First-principles data

## K₂AgCuCl₄ (potassium silver copper chloride) (space group Imma)
r2SCAN+rVV10 results
hole mass (along a): 19 m_e
hole mass (along b): 33 m_e
hole mass (along c): 36 m_e